Compound	Case	Functional	Remark	Energy change of the surface reaction, each species adsorbed on its own [eV]
the reaction Rh(acac)(CO)2* → Rh(acac)(CO)* + CO* on Rh(100)	acac: acetylacetonate	rev-vdW-DF2	this method puts whole depositions too far uphill	-0.08